DFT results

formula & symmetry & system & method & remark & specific surface energy [J m-2] \\
\hline
CoNiB(010) surface & Fdd2, orthorhombic & 4.6 Å thick film & PET-OMat-S (machine-learned potential) & - & 2.31 \\
ScHfIr2(110) surface & P4/mmm, tetragonal & 8.8 Å thick film & PBEsol & - & 1.98 \\
Ta2NbAsP2(010) surface & Amm2, orthorhombic & 10.0 Å thick film & MACE-MPA-0 (machine-learned potential) & - & 2.16 \\
V2IrTe6(110) surface & C2/m, monoclinic & 7.7 Å thick film & SevenNet-l3i5 (machine-learned potential) & - & 0.58 \\
Cu2CdGeSTe3(010) surface & Cm, monoclinic & 4.2 Å thick film & PBEsol & - & 0.41 \\
B5SbAs4(11-20) surface & R3m, rhombohedral & 6.9 Å thick film & PBEsol & - & 1.47 \\
Pd2Ag7(10-10) surface & P-31m, trigonal & 17.0 Å thick film & GAM & doubtful: it includes the strain energy of another functional's geometry & 0.86 \\
YScAgCu(110) surface & F-43m, cubic & 4.8 Å thick film & PBEsol & - & 1.14 \\
Ta4VMn5(101) surface & P4/mmm, tetragonal & 5.9 Å thick film & r2SCAN & - & 3.73 \\
cotunnite-type MnF2(001) surface & Pnma, orthorhombic & 6.9 Å thick film & r2SCAN & not the ground state; doubtful: the cells may differ in a second way, such as a distortion that only some of them made, so their differences needn't come from the stated change & 0.27 \\
Li2S(11-20) surface & P63/mmc, hexagonal & 9.7 Å thick film & r2SCAN & - & 0.53 \\
Cs2VF4(100) surface & I4/mmm, tetragonal & 4.2 Å thick film & r2SCAN & not the ground state & 0.38 \\
NiV2O6(001) surface & C2/c, monoclinic & 10.6 Å thick film & mBEEF & doubtful: it includes the strain energy of another functional's geometry & 0.83 \\
Ni2CuSb(110) surface & Fm-3m, cubic & 8.3 Å thick film & PBEsol & - & 1.14 \\
Ta5Pd(100) surface & Cmmm, orthorhombic & 4.6 Å thick film & EAM (force field) & - & 1.78 \\
LuAgTe2 & P-3m1 & (10-10) surface, 11.1 Å film & r2SCAN+SOC & - & 0.52 \\
NdCuSi & P63/mmc & (11-20) surface, 4.1 Å film & MACE-MPA-0 (machine-learned potential) & - & 1.28 \\
Fr2Tl3I5(010) surface & C2/m, monoclinic & 7.6 Å thick film & r2SCAN & - & 0.15 \\
Sr2InSn(110) surface & Fm-3m, cubic & 8.5 Å thick film & PBEsol & - & 0.58 \\
NiBi2(110) surface & Pa-3, cubic & 9.2 Å thick film & LDA & doubtful: it includes the strain energy of another functional's geometry & 0.71 \\
rock-salt ZrN(110) surface & Fm-3m, cubic & 9.7 Å thick film & r2SCAN & - & 2.75 \\
AgCu & R-3m & (11-20) surface, 6.9 Å film & EAM (force field) & - & 1.12 \\
NbAu4(110) surface & I4/m, tetragonal & 4.5 Å thick film & PBEsol & - & 1.36 \\
K2AuAgO4(010) surface & Amm2, orthorhombic & 10.7 Å thick film & r2SCAN+D3(BJ)-ATM & doubtful: it includes the strain energy of another functional's geometry & 0.32 \\
Ge5S2Se2Te & R3m & (11-20) surface, 3.9 Å film & HSE06 & - & 0.13 \\
CaAg2In(10-10) surface & P63/mmc, hexagonal & 8.2 Å thick film & WC & doubtful: it includes the strain energy of another functional's geometry & 1.15 \\
Hf2NbCN2 & I4mm & (110) surface, 11.2 Å film & PET-OMat-S (machine-learned potential) & - & 1.19 \\
SrCuMnTe3(001) surface & P21/m, monoclinic & 9.0 Å thick film & r2SCAN+rVV10 & doubtful: it includes the strain energy of another functional's geometry & 0.41 \\
Ni2HfSi & Pmma & (001) surface, 18.1 Å film & SevenNet-l3i5 (machine-learned potential) & - & 2.21 \\
FeIn2S4(101) surface & I-42m, tetragonal & 9.9 Å thick film & PET-OMat-S (machine-learned potential) & - & 0.42 \\
ordered Mg0.25Cd0.25Zn0.5O(100) surface & I-4m2, tetragonal & 11.1 Å thick film & HSE06 & - & 0.57 \\
TaNb2Mo3 & Amm2 & (010) surface, 4.8 Å film & r2SCAN+SOC & doubtful: it includes the strain energy of another functional's geometry & 3.11 \\